Crystal & Symmetry & System & Functional & Remark & Result \\
\hline
Cu$_2$GeO$_4$ & I$\bar{4}$2m, tetragonal & with the lattice vectors of Cu$_2$SiO$_4$ & DFT (r2SCAN) & - & average nearest-neighbor distance 1.802 Å; mean bond length between the Ge site and its 4 nearest neighbours 1.761 Å \\
GaSc$_5$N$_6$ & Amm2, orthorhombic & -1.5% biaxial strain in (001), no Poisson relaxation & DFT (r2SCAN) & - & average nearest-neighbor distance 2.078 Å; shortest Sc–X distance (X in the first shell) 2.052 Å; maximum first-shell Sc–neighbour separation r$_{max}$ 2.215 Å \\
Pb3MgSnS5 & I4mm & +3% biaxial strain in the (100) plane, other dimensions held & DFT (PBEsol) & - & average nearest-neighbor distance 2.690 Å; shortest Sn–X distance (X in the first shell) 2.623 Å; maximum first-shell Sn–neighbour separation r$_{max}$ 3.378 Å \\
Ba$_3$Hf$_2$SnO$_9$ & Pmmm, orthorhombic & with the lattice vectors of Ba$_3$Ti$_2$SnO$_9$ & DFT (PBE) & - & average nearest-neighbor distance 2.210 Å; mean bond length between the Hf site and its 5 nearest neighbours 2.048 Å \\
TiO$_2$ & P4$_2$/mnm, tetragonal & with the lattice vectors of HfO$_2$ & DFT (PBE) & - & average nearest-neighbor distance 2.066 Å; mean bond length between the Ti site and its 6 nearest neighbours 2.095 Å \\
Pt$_3$NiGe$_2$Si$_2$ & Pm, monoclinic & +3% biaxial strain in (100), no Poisson relaxation & DFT (PBEsol) & - & average nearest-neighbor distance 2.433 Å; shortest Si–X distance (X in the first shell) 2.371 Å; maximum first-shell Si–neighbour separation r$_{max}$ 2.911 Å \\
TaMoC$_2$ & C2/m, monoclinic & with the lattice vectors of TaNbC$_2$ & DFT (PBE) & - & average nearest-neighbor distance 2.171 Å; mean bond length between the Mo site and its 6 nearest neighbours 2.240 Å \\
Ta$_4$SeO & - & nanosheet & DFT (PBE) & - & average nearest-neighbor distance 2.511 Å; height difference Δz between the highest and lowest atoms 6.892 Å; length of lattice vector a 3.256 Å; mean bond length between the O site and its 5 nearest neighbours 2.348 Å \\
MgCdZn2O4 & Amm2 & +0.75% shear strain between [001] and [010] & DFT (PBEsol) & - & average nearest-neighbor distance 1.989 Å; shortest Mg–X distance (X in the first shell) 1.978 Å; maximum first-shell Mg–neighbour separation r$_{max}$ 2.021 Å \\
KMgLaH$_6$ & P3m1, trigonal & with the lattice vectors of KMgYH$_6$ & DFT (r2SCAN) & - & average nearest-neighbor distance 2.010 Å; mean bond length between the La site and its 6 nearest neighbours 2.358 Å \\
TiW & P21/m & +1.5% biaxial strain in the (001) plane, other dimensions held & DFT (PBEsol) & - & average nearest-neighbor distance 2.712 Å; shortest W–X distance (X in the first shell) 2.702 Å; maximum first-shell W–neighbour separation r$_{max}$ 3.282 Å \\
Y$_3$In$_4$N$_7$ & C2/m, monoclinic & with the lattice vectors of Y$_3$Sc$_4$N$_7$ & DFT (r2SCAN) & - & average nearest-neighbor distance 2.313 Å; mean bond length between the In site and its 6 nearest neighbours 2.332 Å \\
CrVO4-type FeVO$_4$ & - & +0.75% shear, axes [010] and [001] & DFT (PBEsol) & - & average nearest-neighbor distance 1.750 Å; shortest V–X distance (X in the first shell) 1.676 Å; maximum first-shell V–neighbour separation r$_{max}$ 1.771 Å \\
TaC & P$\bar{6}$2m, hexagonal & with the lattice vectors of TaN & DFT (PBEsol) & - & average nearest-neighbor distance 2.116 Å; mean bond length between the C site and its 5 nearest neighbours 2.130 Å \\
Ba$_2$ZrTiO$_6$ & I4mm, tetragonal & with the lattice vectors of Pb$_2$ZrTiO$_6$ & DFT (r2SCAN) & - & average nearest-neighbor distance 2.159 Å; mean bond length between the Ba site and its 8 nearest neighbours 2.861 Å \\
Ga$_2$AlSb$_3$ & I$\bar{4}$m2, tetragonal & +2.25% shear, axes [110] and [001] & DFT (PBE) & - & average nearest-neighbor distance 2.684 Å; shortest Sb–X distance (X in the first shell) 2.681 Å; maximum first-shell Sb–neighbour separation r$_{max}$ 2.704 Å \\
Rb$_2$TeCl$_3$Br$_3$ & R3m, rhombohedral & +4.5% [11$\bar{2}$0] uniaxial strain, lateral dimensions fixed & DFT (PBEsol) & - & average nearest-neighbor distance 2.845 Å; shortest Cl–X distance (X in the first shell) 2.542 Å; maximum first-shell Cl–neighbour separation r$_{max}$ 2.545 Å \\
VFe$_6$Co$_5$ & Cmmm, orthorhombic & +2.25% shear, axes [100] and [010] & DFT (PBE) & doubtful & average nearest-neighbor distance 2.455 Å; shortest Co–X distance (X in the first shell) 2.450 Å; maximum first-shell Co–neighbour separation r$_{max}$ 2.500 Å \\
Ru$_2$Ni$_2$CuAl$_5$ & P2/m, monoclinic & +2.4% [001] uniaxial strain, lateral dimensions fixed & DFT (PBEsol) & - & average nearest-neighbor distance 2.533 Å; shortest Al–X distance (X in the first shell) 2.499 Å; maximum first-shell Al–neighbour separation r$_{max}$ 3.166 Å \\
PbSiGe$_2$ & P3m1, trigonal & +1.5% biaxial strain in (0001), no Poisson relaxation & DFT (PBE) & - & average nearest-neighbor distance 2.538 Å; shortest Pb–X distance (X in the first shell) 2.707 Å; maximum first-shell Pb–neighbour separation r$_{max}$ 2.801 Å \\
WMo$_3$SSe$_7$ & - & nanosheet, biaxially strained in plane by +1% & DFT (r2SCAN) & - & average nearest-neighbor distance 2.506 Å; height difference Δz between the highest and lowest atoms 3.379 Å; shortest Se–X distance (X in the first shell) 2.534 Å; maximum first-shell Se–neighbour separation r$_{max}$ 2.554 Å \\
MoSeTe & - & nanosheet, biaxially strained in plane by +1.2% & DFT (PBEsol) & - & average nearest-neighbor distance 2.595 Å; height difference Δz between the highest and lowest atoms 3.446 Å; shortest Se–X distance (X in the first shell) 2.538 Å; maximum first-shell Se–neighbour separation r$_{max}$ 2.538 Å \\
Hf$_3$ZrO$_8$ & Amm2, orthorhombic & +1.12% shear, axes [010] and [100] & DFT (PBE) & - & average nearest-neighbor distance 2.066 Å; shortest O–X distance (X in the first shell) 2.061 Å; maximum first-shell O–neighbour separation r$_{max}$ 2.079 Å \\
As$_2$Se$_3$ & - & nanosheet, with the lattice vectors of As$_2$S$_3$ & DFT (PBEsol) & - & average nearest-neighbor distance 2.396 Å; height difference Δz between the highest and lowest atoms 2.943 Å; mean bond length between the Se site and its 2 nearest neighbours 2.427 Å \\
TaSiC$_2$ & Pm, monoclinic & -2.25% [001] uniaxial strain, lateral dimensions fixed & DFT (r2SCAN) & - & average nearest-neighbor distance 1.925 Å; shortest Ta–X distance (X in the first shell) 2.010 Å; maximum first-shell Ta–neighbour separation r$_{max}$ 2.151 Å \\
MgZrH$_6$ & R$\bar{3}$m, rhombohedral & with the lattice vectors of CdZrH$_6$ & DFT (PBEsol) & - & average nearest-neighbor distance 2.002 Å; mean bond length between the Mg site and its 8 nearest neighbours 2.094 Å \\
Sn$_4$S$_3$Se$_3$Te$_2$ & Pm, monoclinic & with the lattice vectors of Pt$_4$S$_3$Se$_3$Te$_2$ & PBE+D3(BJ) & - & average nearest-neighbor distance 2.608 Å; mean bond length between the Sn site and its 6 nearest neighbours 2.659 Å \\
CdSnP$_2$ & R3m, rhombohedral & +1.5% [0001] uniaxial strain, lateral dimensions fixed & DFT (PBEsol) & - & average nearest-neighbor distance 2.511 Å; shortest Cd–X distance (X in the first shell) 2.495 Å; maximum first-shell Cd–neighbour separation r$_{max}$ 2.658 Å \\
RhCo$_3$ & Cmmm, orthorhombic & +4.5% shear, axes [001] and [010] & DFT (PBE) & - & average nearest-neighbor distance 2.462 Å; shortest Rh–X distance (X in the first shell) 2.533 Å; maximum first-shell Rh–neighbour separation r$_{max}$ 2.628 Å \\
Pb$_2$AsTaO$_6$ & Amm2, orthorhombic & with the lattice vectors of Pb$_2$SbTaO$_6$ & DFT (PBEsol) & - & average nearest-neighbor distance 1.948 Å; mean bond length between the As site and its 6 nearest neighbours 2.198 Å \\
Fe$_6$ZnSi & P2/m, monoclinic & +1.6% [100] uniaxial strain, lateral dimensions fixed & DFT (PBE) & - & average nearest-neighbor distance 2.444 Å; shortest Zn–X distance (X in the first shell) 2.476 Å; maximum first-shell Zn–neighbour separation r$_{max}$ 3.051 Å \\
Zn$_3$GeSe$_4$ & - & nanosheet & DFT (PBE) & - & average nearest-neighbor distance 2.555 Å; height difference Δz between the highest and lowest atoms 1.422 Å; length of lattice vector a 7.096 Å; mean bond length between the Zn site and its 4 nearest neighbours 2.532 Å \\